DFT (PBEsol) predicts that gold replacing nickel in FeNiZn2 (P4/mmm, #123) (on 1 of 8 sublattice sites) has a density of states within about 0.4 eV of the Fermi level of 0.578 states/eV per atom, a spin polarisation near the Fermi level of -39.55 %, a net spin moment of the cell of 17.86 μB and a largest spin moment on one atom of 2.394 μB.
rev-vdW-DF2 predicts that neutral tantalum on the tungsten site (8-fold site) in TaW2Mo4 (I4mm, #107) (35-atom host supercell) has a density of states within about 0.4 eV of the Fermi level of 0.471 states/eV per atom.